DFT results

[optB86b-vdW on r2SCAN geometries] TiC (space group Fm-3m), Pd on Ti's site (remark: not checked against measurements): solution energy (against bulk Pd and bulk Ti) = 4.99 eV
[rev-vdW-DF2] cleavage of SiH₂I₂* into SiHI₂* + H* on a CoSi₂(111) slab terminated by Si and pre-covered by 3.6 CO per nm², 1.12 nm² cell (remark: this method missed its lab check on clean surfaces' barriers): activation barrier from the adsorbed reactant = 0.66 eV, reverse activation barrier from the separately adsorbed products = 1.28 eV, energy of the transition state relative to the gas-phase reactant = 0.07 eV